Au₄AgBa₂As₃ (P4̄m2) (at the lattice parameters of Ba₂AgAu₄Sb₃) was studied in DFT (r2SCAN), where its mean nearest-neighbor separation equals 2.919 Å and its mean distance between the As site and its first-shell neighbors equals 2.795 Å.
Al₆P₅As (C222) (at a pressure of 1 GPa) was studied in hybrid DFT (HSE06), where its calculated bandgap equals 2.14 eV.
Ba2La2AgAuSe2Te4 (Amm2) was studied in DFT-PBEsol, where its volume per atom equals 30.5 A^3/atom.
W₃Ti₂C₂N₃ (P6̄m2) was studied in DFT (r2SCAN), where its mass per unit volume equals 11.62 g/cc, its mean nearest-neighbor separation equals 2.142 Å, its lattice parameter a equals 2.901 Å, its lattice constant c equals 13.99 Å and its average of the 6 shortest interatomic distances from the Ti site equals 2.196 Å.
CdZnAgTi (P4mm) (at the lattice parameters of TiAgZnIn) was studied in DFT (LDA), where its density of states N(E) averaged over approximately EF ± 0.2 eV equals 0.775 states/eV per atom and its Fermi velocity averaged over the Fermi surface equals 3.831 10⁵ m/s.
Pt₃Mo₂Mg (P4/mmm) was studied in MS-B86bl (remark: doubtful: the average over energy may be far from the value at the Fermi level itself, and can even change the other way), where its density of states N(E) averaged over approximately EF ± 0.2 eV equals 0.661 states/eV per atom.
AlZnNiLa (R3m) was studied in DFT (r2SCAN), where its volume per atom equals 20.1 A^3/atom.
Within DFT (LDA), Cu₂Au₄Sc₂B (I4/mmm) (remark: doubtful: it includes the strain energy of another functional's geometry) is found to have an E_form of -0.26 eV/atom.
ScRbTe₂ (P6₃/mmc) was studied in DFT (r2SCAN), where its conduction-band effective mass equals 0.68 mₑ.
Within hybrid DFT (HSE06), Cd₅ZnS₄Te₂ (P1) is found to have a calculated minimum direct band gap of 1.430 eV.
Ga₄PtZn₃ (P4/mmm) was studied in PET-OMat-S (machine-learned potential) (remark: without LO-TO splitting), where its ω_max(Γ) equals 164 cm^-1.
ordered KSn₀.₅Ge₀.₅Br₃ (R3) (at the lattice parameters of Ag₂SnGeBr₆) was studied in DFT (r2SCAN) (remark: doubtful: this method may have relaxed the cell to another structure than the given one), where its calculated minimum direct band gap equals 1.251 eV.